Calculated properties

With r2SCAN, we obtain for HfPdAgAl (F-43m) a DOS within ~0.4 eV of E$_F$ of 0.387 states/eV per atom.
With rSCAN, we obtain for Ta$_4$Se$_3$S$_5$ (Cm) (Cm-ordered, unlike-pair fraction 58%) a DOS within ~0.4 eV of E$_F$ of 0.441 states/eV per atom.